Computed values

Crystal & Symmetry & System & Functional & Result & experimental value \\
\hline
SrAu2GeTe4 & I222 & - & DFT-PBEsol & reflectance at 589 nm 47.04 %; refractive index at 589 nm 3.790; extinction coefficient at 589 nm 2.384; refractive index at 193 nm 1.118; extinction coefficient at 193 nm 1.978 & - \\
Y2Pt4ZnAl3 & P-4m2 & - & DFT-r2SCAN & reflectance at 589 nm 62.23 %; refractive index at 589 nm 1.781; extinction coefficient at 589 nm 3.336; refractive index at 193 nm 1.435; extinction coefficient at 193 nm 1.819 & - \\
MgSn3C & Pm-3m, No. 221 & - & MS-PBEl & reflectance at 589 nm 91.04 %; refractive index at 589 nm 0.745; extinction coefficient at 589 nm 5.498; refractive index at 193 nm 0.358; extinction coefficient at 193 nm 1.921 & - \\
CsCl-type TiIr & - & 12 GPa & DFT-PBEsol & reflectance at 589 nm 43.06 %; extinction coefficient at 589 nm 2.171; refractive index at 193 nm 1.043 & - \\
Ta2TiWCo8 & P-4m2, No. 115 & 6 GPa & N12 & reflectance at 589 nm 60.50 %; refractive index at 589 nm 2.992; extinction coefficient at 589 nm 3.790; refractive index at 193 nm 0.950; extinction coefficient at 193 nm 2.480 & - \\
Cu3Sn & P63/mmc, No. 194 & - & DFT-PBEsol & reflectance at 589 nm 64.28 %; refractive index at 589 nm 2.827; extinction coefficient at 589 nm 4.125; refractive index at 193 nm 1.144; extinction coefficient at 193 nm 2.166 & - \\
PdPt2AgO6 & Cmmm, No. 65 & biaxial ε∥ = +2.4%, (001) plane & SCAN & reflectance at 589 nm 37.87 %; refractive index at 589 nm 3.676; extinction coefficient at 589 nm 1.342; refractive index at 193 nm 1.634; extinction coefficient at 193 nm 1.449 & - \\
rhombohedral graphite (C) & - & uniaxial [11-20] strain of -0.5% & rev-vdW-DF2 & reflectance at 589 nm 28.17 %; refractive index at 589 nm 2.583; extinction coefficient at 589 nm 1.243; refractive index at 193 nm 0.930; extinction coefficient at 193 nm 0.440 & unstrained C (diamond, Fd-3m): refractive index = 2.417 (visible light) \\